Simulation summary

amorphous SiO2 with 4.1 OH per nm², bis(cyclopentadienyl)dimethylhafnium adsorbed on a full inhibitor layer of trimethoxy(propyl)silane (bound by Si(nPr)(OMe)3 + H* → SiC5H13O2* + CH4O; 2.8 per nm²), 1.45 nm² cell by r²SCAN+rVV10 (remark: one patch of a glass that a learned potential made; the slab has a lower form) → shortest distance from the molecule's H to an inhibitor's O 2.19 Å, height of the precursor's Hf above the undisturbed layer's top heavy atom 2.6 Å, net Bader charge of the adsorbed molecule 0.00 e